DFT results

crystal  symmetry  theory  alloy formation enthalpy from the P3m1 parent compounds GaSF and AlSF [meV/atom]
AlGaS2F2  Pm  vdW-DF-cx  0.820